Simulation summary

With transition-state theory with Eckart tunneling on CCSD(T)//ωB97X-D3(BJ), we obtain for the vapor-phase protolysis SiH2(N(CH3)2)(OCH3) + CH3OH → SiH(N(CH3)2)(OCH3)2 + H2 (remark: the same calculation in ωB97M-V missed its lab check on rates) a decadic logarithm of the reaction rate constant in cm³ per molecule per second at 100 °C in the high-pressure limit of -30.0, a decadic logarithm of the reaction rate constant in cm³ per molecule per second at 200 °C in the high-pressure limit of -26.9, a decadic logarithm of the reaction rate constant in cm³ per molecule per second at 300 °C in the high-pressure limit of -24.8 and a decadic logarithm of the reaction rate constant in cm³ per molecule per second at 400 °C in the high-pressure limit of -23.3. Calculations on the bimolecular gas-phase exchange SnCl4 + GeH4 → SnHCl3 + GeH3Cl with transition-state theory with Eckart tunneling on r2SCAN-D4//ωB97X-D3(BJ) (remark: not checked against measurements) yield a decadic logarithm of the reaction rate constant in cm³ per molecule per second at 100 °C in the high-pressure limit of -31.2, a decadic logarithm of the reaction rate constant in cm³ per molecule per second at 200 °C in the high-pressure limit of -27.3, a decadic logarithm of the reaction rate constant in cm³ per molecule per second at 300 °C in the high-pressure limit of -24.7 and a decadic logarithm of the reaction rate constant in cm³ per molecule per second at 400 °C in the high-pressure limit of -22.8. With transition-state theory with Eckart tunneling on ωB97M-V//ωB97X-D3(BJ), we obtain for the gas-phase addition Mo((CH3)3CN)2(N(CH3)2)2 + SiH4 → MoH(SiH3NC(CH3)3)((CH3)3CN)(N(CH3)2)2 (remark: not checked against measurements; part of the path wasn't followed, so the barrier may be higher; may be far slower at low pressure) a decadic logarithm of the reaction rate constant in cm³ per molecule per second at 100 °C in the high-pressure limit of -26.6, a decadic logarithm of the reaction rate constant in cm³ per molecule per second at 200 °C in the high-pressure limit of -24.2, a decadic logarithm of the reaction rate constant in cm³ per molecule per second at 300 °C in the high-pressure limit of -22.6 and a decadic logarithm of the reaction rate constant in cm³ per molecule per second at 400 °C in the high-pressure limit of -21.4. Calculations on the gas-phase oxidative addition TaHCp2 + N2H4 → TaH(NH2)2Cp2 with transition-state theory with Eckart tunneling on PW6B95-D3(BJ)//ωB97X-D3(BJ) (remark: the same calculation in ωB97M-V missed its lab check on rates; needs a change of spin, so may be far slower; may be far slower at low pressure; a path in another spin may be far faster; strong spin-orbit coupling is left out) yield a triplet-channel log₁₀[k_∞(100 °C)/(cm³ molecule⁻¹ s⁻¹)] of -31.6, a triplet-channel log₁₀[k_∞(200 °C)/(cm³ molecule⁻¹ s⁻¹)] of -29.1, a triplet-channel log₁₀[k_∞(300 °C)/(cm³ molecule⁻¹ s⁻¹)] of -26.8 and a triplet-channel log₁₀[k_∞(400 °C)/(cm³ molecule⁻¹ s⁻¹)] of -25.0. Calculations on the gas-phase ligand exchange Cu(dmap)2 + SiH2Cl2 → CuH(dmap) + SiHCl2OCH(CH2N(CH3)2)(CH3) (dmap: 1-dimethylamino-2-propoxide) with transition-state theory with Eckart tunneling on r2SCAN-D4//ωB97X-D3(BJ) (remark: not checked against measurements; overstated, as the saddle lies below the reactants) yield a decadic logarithm of the reaction rate constant in cm³ per molecule per second at 100 °C in the high-pressure limit of -12.6, a decadic logarithm of the reaction rate constant in cm³ per molecule per second at 200 °C in the high-pressure limit of -13.4, a decadic logarithm of the reaction rate constant in cm³ per molecule per second at 300 °C in the high-pressure limit of -14.0 and a decadic logarithm of the reaction rate constant in cm³ per molecule per second at 400 °C in the high-pressure limit of -14.3. With transition-state theory with Eckart tunneling on ωB97M-V//ωB97X-D3(BJ), we obtain for the gas-phase oxidative addition Ru(acac)2(CO) + CH3CH2I → Ru(C2H5)(acac)2I(CO) (acac: acetylacetonate) (remark: this method missed its lab check on rates; part of the path wasn't followed, so the barrier may be higher; may be far slower at low pressure; backside and radical paths weren't searched) a decadic logarithm of the reaction rate constant in cm³ per molecule per second at 100 °C in the high-pressure limit of -28.1, a decadic logarithm of the reaction rate constant in cm³ per molecule per second at 200 °C in the high-pressure limit of -25.4, a decadic logarithm of the reaction rate constant in cm³ per molecule per second at 300 °C in the high-pressure limit of -23.7 and a decadic logarithm of the reaction rate constant in cm³ per molecule per second at 400 °C in the high-pressure limit of -22.4. With transition-state theory with Eckart tunneling on PW6B95-D3(BJ)//ωB97X-D3(BJ), we obtain for the gas-phase silylation CoCl2 + SiH2Cl2 → Co(SiHCl2)Cl + HCl (remark: not checked against measurements) a decadic logarithm of the reaction rate constant in cm³ per molecule per second at 100 °C in the high-pressure limit of -30.8, a decadic logarithm of the reaction rate constant in cm³ per molecule per second at 200 °C in the high-pressure limit of -27.0, a decadic logarithm of the reaction rate constant in cm³ per molecule per second at 300 °C in the high-pressure limit of -24.5 and a decadic logarithm of the reaction rate constant in cm³ per molecule per second at 400 °C in the high-pressure limit of -22.7. With transition-state theory with Eckart tunneling on r2SCAN-D4//ωB97X-D3(BJ), we obtain for the bimolecular gas-phase exchange MoO2Br2 + SiCl(CH3)3 → MoO2BrCl + SiBr(CH3)3 (remark: not checked against measurements) a decadic logarithm of the reaction rate constant in cm³ per molecule per second at 100 °C in the high-pressure limit of -31.0, a decadic logarithm of the reaction rate constant in cm³ per molecule per second at 200 °C in the high-pressure limit of -27.7, a decadic logarithm of the reaction rate constant in cm³ per molecule per second at 300 °C in the high-pressure limit of -25.6 and a decadic logarithm of the reaction rate constant in cm³ per molecule per second at 400 °C in the high-pressure limit of -24.0. With transition-state theory with Eckart tunneling on PW6B95-D3(BJ)//ωB97X-D3(BJ), we obtain for the gas-phase proton-transfer ligand exchange between CrO2Cl2 and HN(CH3)2 forming CrO2(N(CH3)2)Cl + HCl (remark: the same calculation in ωB97M-V missed its lab check on rates) a decadic logarithm of the reaction rate constant in cm³ per molecule per second at 100 °C in the high-pressure limit of -19.7, a decadic logarithm of the reaction rate constant in cm³ per molecule per second at 200 °C in the high-pressure limit of -18.6, a decadic logarithm of the reaction rate constant in cm³ per molecule per second at 300 °C in the high-pressure limit of -17.9 and a decadic logarithm of the reaction rate constant in cm³ per molecule per second at 400 °C in the high-pressure limit of -17.3. With transition-state theory with Eckart tunneling on CCSD(T)//ωB97X-D3(BJ), we obtain for the gas-phase protolysis WO(OH)2F2 + H2O → WO(OH)3F + HF (remark: the same calculation in ωB97M-V missed its lab check on rates; its basis overbinds saddles with such heavy atoms, so the barrier is probably too low) a decadic logarithm of the reaction rate constant in cm³ per molecule per second at 100 °C in the high-pressure limit of -14.8, a decadic logarithm of the reaction rate constant in cm³ per molecule per second at 200 °C in the high-pressure limit of -14.7, a decadic logarithm of the reaction rate constant in cm³ per molecule per second at 300 °C in the high-pressure limit of -14.6 and a decadic logarithm of the reaction rate constant in cm³ per molecule per second at 400 °C in the high-pressure limit of -14.5. Calculations on the protonolysis channel of the gas-phase TiI4 + CH3C(O)OH reaction leading to Ti(CH3C(O)O)I3 + HI with transition-state theory with Eckart tunneling on r2SCAN-D4//ωB97X-D3(BJ) (remark: the same calculation in ωB97M-V missed its lab check on rates) yield a decadic logarithm of the reaction rate constant in cm³ per molecule per second at 100 °C in the high-pressure limit of -16.8, a decadic logarithm of the reaction rate constant in cm³ per molecule per second at 200 °C in the high-pressure limit of -16.2, a decadic logarithm of the reaction rate constant in cm³ per molecule per second at 300 °C in the high-pressure limit of -15.8 and a decadic logarithm of the reaction rate constant in cm³ per molecule per second at 400 °C in the high-pressure limit of -15.5. With transition-state theory with Eckart tunneling on ωB97M-V//ωB97X-D3(BJ), we obtain for the gas-phase abstraction Cu(P(CH3)3)(acac) + CH3 → Cu(P(CH2)(CH3)2)(acac) + CH4 (acac: acetylacetonate) (remark: not checked against measurements) a decadic logarithm of the reaction rate constant in cm³ per molecule per second at 100 °C in the high-pressure limit of -19.2, a decadic logarithm of the reaction rate constant in cm³ per molecule per second at 200 °C in the high-pressure limit of -18.2, a decadic logarithm of the reaction rate constant in cm³ per molecule per second at 300 °C in the high-pressure limit of -17.4 and a decadic logarithm of the reaction rate constant in cm³ per molecule per second at 400 °C in the high-pressure limit of -16.8. With transition-state theory with Eckart tunneling on PBE0-D3(BJ)//ωB97X-D3(BJ), we obtain for the homogeneous gas-phase protolytic reaction between WF6 and CH3SH producing W(CH3S)F5 and HF (remark: the same calculation in ωB97M-V missed its lab check on rates) a decadic logarithm of the reaction rate constant in cm³ per molecule per second at 100 °C in the high-pressure limit of -26.3, a decadic logarithm of the reaction rate constant in cm³ per molecule per second at 200 °C in the high-pressure limit of -23.8, a decadic logarithm of the reaction rate constant in cm³ per molecule per second at 300 °C in the high-pressure limit of -22.1 and a decadic logarithm of the reaction rate constant in cm³ per molecule per second at 400 °C in the high-pressure limit of -20.8. With transition-state theory with Eckart tunneling on PBE0-D3(BJ)//ωB97X-D3(BJ), we obtain for the gas-phase protolysis IrCl3 + HN(CH3)2 → Ir(N(CH3)2)Cl2 + HCl (remark: the same calculation in ωB97M-V missed its lab check on rates; needs a change of spin, so may be far slower; overstated, as the saddle lies below the reactants; the pair may be trapped as a complex; strong spin-orbit coupling is left out) a triplet-channel log₁₀[k_∞(100 °C)/(cm³ molecule⁻¹ s⁻¹)] of -10.7, a triplet-channel log₁₀[k_∞(200 °C)/(cm³ molecule⁻¹ s⁻¹)] of -11.4, a triplet-channel log₁₀[k_∞(300 °C)/(cm³ molecule⁻¹ s⁻¹)] of -11.9 and a triplet-channel log₁₀[k_∞(400 °C)/(cm³ molecule⁻¹ s⁻¹)] of -12.2. With transition-state theory with Eckart tunneling on PW6B95-D3(BJ)//ωB97X-D3(BJ), we obtain for the gas-phase ligand exchange SiH(CH3)3 + SiH3N(CH3)2 → SiH(CH3)2(N(CH3)2) + SiH3CH3 (remark: not checked against measurements) a decadic logarithm of the reaction rate constant in cm³ per molecule per second at 100 °C in the high-pressure limit of -42.7, a decadic logarithm of the reaction rate constant in cm³ per molecule per second at 200 °C in the high-pressure limit of -37.2, a decadic logarithm of the reaction rate constant in cm³ per molecule per second at 300 °C in the high-pressure limit of -33.5 and a decadic logarithm of the reaction rate constant in cm³ per molecule per second at 400 °C in the high-pressure limit of -30.9. Calculations on the gas-phase protolysis BBrI2 + HI → BI3 + HBr with transition-state theory with Eckart tunneling on PW6B95-D3(BJ)//ωB97X-D3(BJ) (remark: the same calculation in ωB97M-V missed its lab check on rates) yield a decadic logarithm of the reaction rate constant in cm³ per molecule per second at 100 °C in the high-pressure limit of -25.4, a decadic logarithm of the reaction rate constant in cm³ per molecule per second at 200 °C in the high-pressure limit of -23.0, a decadic logarithm of the reaction rate constant in cm³ per molecule per second at 300 °C in the high-pressure limit of -21.3 and a decadic logarithm of the reaction rate constant in cm³ per molecule per second at 400 °C in the high-pressure limit of -20.1. With transition-state theory with Eckart tunneling on PW6B95-D3(BJ)//ωB97X-D3(BJ), we obtain for the gas-phase abstraction SiCl(CH3)3 + O → SiCl(CH2)(CH3)2 + OH a decadic logarithm of the reaction rate constant in cm³ per molecule per second at 100 °C in the high-pressure limit of -13.1, a decadic logarithm of the reaction rate constant in cm³ per molecule per second at 200 °C in the high-pressure limit of -12.9, a decadic logarithm of the reaction rate constant in cm³ per molecule per second at 300 °C in the high-pressure limit of -12.7 and a decadic logarithm of the reaction rate constant in cm³ per molecule per second at 400 °C in the high-pressure limit of -12.5. With transition-state theory with Eckart tunneling on r2SCAN-D4//ωB97X-D3(BJ), we obtain for the bimolecular gas-phase exchange Ti(CH3)Cl3 + SiH2Cl2 → TiH(CH3)Cl2 + SiHCl3 (remark: not checked against measurements) a decadic logarithm of the reaction rate constant in cm³ per molecule per second at 100 °C in the high-pressure limit of -31.5, a decadic logarithm of the reaction rate constant in cm³ per molecule per second at 200 °C in the high-pressure limit of -28.0, a decadic logarithm of the reaction rate constant in cm³ per molecule per second at 300 °C in the high-pressure limit of -25.7 and a decadic logarithm of the reaction rate constant in cm³ per molecule per second at 400 °C in the high-pressure limit of -24.1. With transition-state theory with Eckart tunneling on ωB97M-V//ωB97X-D3(BJ), we obtain for the gas-phase abstraction Ni(dmap)2 + CH3 → Ni(CH3N(CH2)CH2CH(CH3)O)(dmap) + CH4 (dmap: 1-dimethylamino-2-propoxide) (remark: not checked against measurements; spin-contaminated) a decadic logarithm of the reaction rate constant in cm³ per molecule per second at 100 °C in the high-pressure limit of -18.9, a decadic logarithm of the reaction rate constant in cm³ per molecule per second at 200 °C in the high-pressure limit of -17.9, a decadic logarithm of the reaction rate constant in cm³ per molecule per second at 300 °C in the high-pressure limit of -17.1 and a decadic logarithm of the reaction rate constant in cm³ per molecule per second at 400 °C in the high-pressure limit of -16.5. Calculations on the gas-phase abstraction Mo((CH3)3CN)2(N(CH3)2)2 + CH3 → Mo((CH3)3CN)2(CH3NCH2)(N(CH3)2) + CH4 with transition-state theory with Eckart tunneling on r2SCAN-D4//ωB97X-D3(BJ) (remark: not checked against measurements) yield a decadic logarithm of the reaction rate constant in cm³ per molecule per second at 100 °C in the high-pressure limit of -15.5, a decadic logarithm of the reaction rate constant in cm³ per molecule per second at 200 °C in the high-pressure limit of -15.1, a decadic logarithm of the reaction rate constant in cm³ per molecule per second at 300 °C in the high-pressure limit of -14.8 and a decadic logarithm of the reaction rate constant in cm³ per molecule per second at 400 °C in the high-pressure limit of -14.6. With transition-state theory with Eckart tunneling on PBE0-D3(BJ)//ωB97X-D3(BJ), we obtain for the bimolecular gas-phase exchange Ta(CH3)3Cl2 + Ga(CH3)3 → Ta(CH3)4Cl + Ga(CH3)2Cl (remark: not checked against measurements; a lower saddle may exist) a decadic logarithm of the reaction rate constant in cm³ per molecule per second at 100 °C in the high-pressure limit of -18.1, a decadic logarithm of the reaction rate constant in cm³ per molecule per second at 200 °C in the high-pressure limit of -17.5, a decadic logarithm of the reaction rate constant in cm³ per molecule per second at 300 °C in the high-pressure limit of -17.0 and a decadic logarithm of the reaction rate constant in cm³ per molecule per second at 400 °C in the high-pressure limit of -16.7. With transition-state theory with Eckart tunneling on PBE0-D3(BJ)//ωB97X-D3(BJ), we obtain for the gas-phase abstraction Ru(EtCp)(dmpd) + F → Ru(cyclo[C(CHCH3)CHCHCHCH])(dmpd) + HF (dmpd: 2,4-dimethylpentadienyl) (remark: not checked against measurements; in ωB97M-V at 300 °C it's limited by collisions, so only an upper bound; overstated, as the saddle lies below the reactants) a decadic logarithm of the reaction rate constant in cm³ per molecule per second at 100 °C in the high-pressure limit of -9.3, a decadic logarithm of the reaction rate constant in cm³ per molecule per second at 200 °C in the high-pressure limit of -9.2, a decadic logarithm of the reaction rate constant in cm³ per molecule per second at 300 °C in the high-pressure limit of -9.2 and a decadic logarithm of the reaction rate constant in cm³ per molecule per second at 400 °C in the high-pressure limit of -9.2. With transition-state theory with Eckart tunneling on PW6B95-D3(BJ)//ωB97X-D3(BJ), we obtain for the insertion SiCl(CH3)3(g) + SiHCl(g) → CH3Si(CH3)2SiHCl2(g) (remark: the same calculation in ωB97M-V missed its lab check on rates; may be far slower at low pressure) a decadic logarithm of the reaction rate constant in cm³ per molecule per second at 100 °C in the high-pressure limit of -15.9, a decadic logarithm of the reaction rate constant in cm³ per molecule per second at 200 °C in the high-pressure limit of -15.7, a decadic logarithm of the reaction rate constant in cm³ per molecule per second at 300 °C in the high-pressure limit of -15.5 and a decadic logarithm of the reaction rate constant in cm³ per molecule per second at 400 °C in the high-pressure limit of -15.3. With transition-state theory with Eckart tunneling on ωB97M-V//ωB97X-D3(BJ), we obtain for the gas-phase protolysis CrO2Cl2 + N2H4 → CrO2(NH2NH)Cl + HCl (remark: this method missed its lab check on rates) a decadic logarithm of the reaction rate constant in cm³ per molecule per second at 100 °C in the high-pressure limit of -18.2, a decadic logarithm of the reaction rate constant in cm³ per molecule per second at 200 °C in the high-pressure limit of -17.5, a decadic logarithm of the reaction rate constant in cm³ per molecule per second at 300 °C in the high-pressure limit of -17.0 and a decadic logarithm of the reaction rate constant in cm³ per molecule per second at 400 °C in the high-pressure limit of -16.7. With transition-state theory with Eckart tunneling on PW6B95-D3(BJ)//ωB97X-D3(BJ), we obtain for the gas-phase ligand exchange WO2Cl2 + GeH4 → WH(O)2Cl + GeH3Cl (remark: not checked against measurements) a decadic logarithm of the reaction rate constant in cm³ per molecule per second at 100 °C in the high-pressure limit of -29.6, a decadic logarithm of the reaction rate constant in cm³ per molecule per second at 200 °C in the high-pressure limit of -26.1, a decadic logarithm of the reaction rate constant in cm³ per molecule per second at 300 °C in the high-pressure limit of -23.9 and a decadic logarithm of the reaction rate constant in cm³ per molecule per second at 400 °C in the high-pressure limit of -22.3. Calculations on the gas-phase protolysis Si(CH3)3(N(CH3)2) + PH3 → CH3N(CH3)Si(CH3)2PH2 + CH4 with transition-state theory with Eckart tunneling on r2SCAN-D4//ωB97X-D3(BJ) (remark: the same calculation in ωB97M-V missed its lab check on rates) yield a decadic logarithm of the reaction rate constant in cm³ per molecule per second at 100 °C in the high-pressure limit of -48.6, a decadic logarithm of the reaction rate constant in cm³ per molecule per second at 200 °C in the high-pressure limit of -41.4, a decadic logarithm of the reaction rate constant in cm³ per molecule per second at 300 °C in the high-pressure limit of -36.7 and a decadic logarithm of the reaction rate constant in cm³ per molecule per second at 400 °C in the high-pressure limit of -33.3. With transition-state theory with Eckart tunneling on ωB97M-V//ωB97X-D3(BJ), we obtain for the bimolecular gas-phase exchange MoF5 + BCl3 → MoClF4 + BCl2F (remark: not checked against measurements; overstated, as the saddle lies below the reactants) a decadic logarithm of the reaction rate constant in cm³ per molecule per second at 100 °C in the high-pressure limit of -13.0, a decadic logarithm of the reaction rate constant in cm³ per molecule per second at 200 °C in the high-pressure limit of -13.4, a decadic logarithm of the reaction rate constant in cm³ per molecule per second at 300 °C in the high-pressure limit of -13.7 and a decadic logarithm of the reaction rate constant in cm³ per molecule per second at 400 °C in the high-pressure limit of -13.8. With transition-state theory with Eckart tunneling on r2SCAN-D4//ωB97X-D3(BJ), we obtain for the homogeneous gas-phase protolytic reaction between TiBr4 and CH3CH2OH producing Ti(CH3CH2O)Br3 and HBr (remark: the same calculation in ωB97M-V missed its lab check on rates) a decadic logarithm of the reaction rate constant in cm³ per molecule per second at 100 °C in the high-pressure limit of -15.2, a decadic logarithm of the reaction rate constant in cm³ per molecule per second at 200 °C in the high-pressure limit of -15.0, a decadic logarithm of the reaction rate constant in cm³ per molecule per second at 300 °C in the high-pressure limit of -14.9 and a decadic logarithm of the reaction rate constant in cm³ per molecule per second at 400 °C in the high-pressure limit of -14.7. Calculations on the gas-phase protolysis Pt(MeCp)(CH3)3 + HBr → Pt(MeCp)(CH3)2Br + CH4 with transition-state theory with Eckart tunneling on ωB97M-V//ωB97X-D3(BJ) (remark: this method missed its lab check on rates) yield a decadic logarithm of the reaction rate constant in cm³ per molecule per second at 100 °C in the high-pressure limit of -27.0, a decadic logarithm of the reaction rate constant in cm³ per molecule per second at 200 °C in the high-pressure limit of -24.2, a decadic logarithm of the reaction rate constant in cm³ per molecule per second at 300 °C in the high-pressure limit of -22.4 and a decadic logarithm of the reaction rate constant in cm³ per molecule per second at 400 °C in the high-pressure limit of -21.1. Calculations on the gas-phase oxidative addition NbCp(CO)3 + CH4 → NbH(CH3)Cp(CO)3 with transition-state theory with Eckart tunneling on PW6B95-D3(BJ)//ωB97X-D3(BJ) (remark: the same calculation in ωB97M-V missed its lab check on rates; part of the path wasn't followed, so the barrier may be higher; may be far slower at low pressure) yield a decadic logarithm of the reaction rate constant in cm³ per molecule per second at 100 °C in the high-pressure limit of -22.5, a decadic logarithm of the reaction rate constant in cm³ per molecule per second at 200 °C in the high-pressure limit of -20.5, a decadic logarithm of the reaction rate constant in cm³ per molecule per second at 300 °C in the high-pressure limit of -19.1 and a decadic logarithm of the reaction rate constant in cm³ per molecule per second at 400 °C in the high-pressure limit of -18.1. Calculations on the homogeneous gas-phase protolytic reaction between WF6 and PH3 producing W(PH2)F5 and HF with transition-state theory with Eckart tunneling on PBE0-D3(BJ)//ωB97X-D3(BJ) (remark: the same calculation in ωB97M-V missed its lab check on rates) yield a decadic logarithm of the reaction rate constant in cm³ per molecule per second at 100 °C in the high-pressure limit of -34.9, a decadic logarithm of the reaction rate constant in cm³ per molecule per second at 200 °C in the high-pressure limit of -30.3, a decadic logarithm of the reaction rate constant in cm³ per molecule per second at 300 °C in the high-pressure limit of -27.2 and a decadic logarithm of the reaction rate constant in cm³ per molecule per second at 400 °C in the high-pressure limit of -25.0. Calculations on the gas-phase ligand exchange Ir(acac)(cod) + AlCl3 → Ir(cod)Cl + Al(acac)Cl2 (acac: acetylacetonate, cod: 1,5-cyclooctadiene) with transition-state theory with Eckart tunneling on PBE0-D3(BJ)//ωB97X-D3(BJ) (remark: not checked against measurements; a lower saddle may exist; overstated, as the saddle lies below the reactants) yield a decadic logarithm of the reaction rate constant in cm³ per molecule per second at 100 °C in the high-pressure limit of -13.6, a decadic logarithm of the reaction rate constant in cm³ per molecule per second at 200 °C in the high-pressure limit of -14.0, a decadic logarithm of the reaction rate constant in cm³ per molecule per second at 300 °C in the high-pressure limit of -14.2 and a decadic logarithm of the reaction rate constant in cm³ per molecule per second at 400 °C in the high-pressure limit of -14.4.